{"formula": "Y2Re3Ru(10-11) slab", "sg": "P63/mmc", "xc": "r2SCAN", "surface energy per unit area [J m⁻²]": 2.33}
{"formula": "Y3Ni3InSb2(130) slab", "sg": "Imm2", "case": "non-spin-polarized", "xc": "r2SCAN", "surface energy per unit area [J m⁻²]": 1.15}
{"formula": "MgPd4Al3(116) slab", "sg": "I4/mmm", "xc": "r2SCAN", "surface energy per unit area [J m⁻²]": 1.46}
{"formula": "HgAsP(011) slab", "sg": "Pna21", "xc": "r2SCAN", "remark": "may be polar", "surface energy per unit area [J m⁻²]": 0.51}